Within HSE, SnPb3Se2Te2 (space group Fmm2) is found to have a ΔH_f of -0.46 eV atom⁻¹.
Within HSE, orthorhombic Al4PAs2Sb (space group Pmm2) is found to have a theoretical direct band gap of 1.457 eV.
tetragonal Zn2Lu2AsSbO2 (space group P4mm) was studied in PET-MAD-S 1.6 (machine-learned potential) (remark: without LO-TO splitting), where its highest optical phonon frequency at Γ equals 521 cm⁻¹.
Within HSE, rhombohedral Al2In2Sc3N7 (space group R-3m) is found to have a theoretical direct band gap of 2.304 eV.